compound; space group; functional; remark; enthalpy of mixing ΔH_mix from the P-62m end members RuSn8 and RuPb8 [meV/atom]
Ru-Sn-Pb compound RuSn3Pb5; Amm2; rev-vdW-DF2; doubtful: the cell and its end members may not have kept one structure; 13.42